HfZnGa in P-62m was studied in GGA-PBEsol, where its density equals 10.55 g/cc, its mean NN distance equals 2.629 Å, its a-axis lattice constant equals 7.296 Å, its unit cell dimension c equals 3.211 Å and its avg. distance from Zn to its 9 NNs equals 2.722 Å.
Within non-SCC DFTB (tight binding), a (001) slab of rutile-type silicon(IV) oxide (6.7 Å film) is found to have an E_surf of 2.39 J m-2. In experiments on SiO2 (phase not stated), the mean surface energy is 0.2577 J/m² (powder, filler surface in air, sum of dispersion and polar components, gravimetric wetting measurement).
Silicon-site indium in willemite-II trisilicon tetranitride (1 in 12) was studied in B3LYP, where its calculated occupied-unoccupied gap equals 0.000 eV.
Within GGA-PBEsol, a (101) slab of ZnIn2 in I4/mcm (8.4 Å film) is found to have an E_surf of 0.58 J m-2.
Within rev-vdW-DF2, strontium-site tantalum in cubic Laves phase SrPt2 (1 in 8) (remark: doubtful: it includes the strain energy of another functional's geometry) is found to have a substitution energy E_sub of 3.32 eV.
nickel monoaluminide (NiAl) in R-3m was studied in GGA-PBE, where its ρ0 × λ (∥ c) equals 7.361 10⁻¹⁶ Ω m².
A sheet of MoReS4 in C2/m (2 layers) was studied in GGA-PBE, where its mean density of states in a window of roughly ±0.2 eV centred on EF equals 0.458 states/eV per atom.
Within PET-OMat-S (machine-learned potential), ZrWGa6 in C2/m is found to have a modulus of rigidity (Hill average) of 66.87 GPa and a Young's modulus (Voigt–Reuss–Hill average) of 167.2 GPa.